Simulation summary

At the DFT (PBEsol) level, AlInGa2Zn2O8 in C2/m shows an average electronic part of the relative permittivity of 4.155 and a n_avg (long-wavelength limit, mean over directions) of 2.038.
According to DFT (PBEsol), HfZr2TiO8 in I-4 has an average electronic part of the relative permittivity of 5.691, a n_avg (long-wavelength limit, mean over directions) of 2.386 and a ne − no of -0.139.
At the DFT (PBE) level, Sc4AlInN6 in C2 shows an average electronic part of the relative permittivity of 9.047.
At the DFT (PBEsol) level, ScIn2AlO6 in R3 shows an average electronic part of the relative permittivity of 4.554, a n_avg (long-wavelength limit, mean over directions) of 2.134 and a ne − no of -0.072.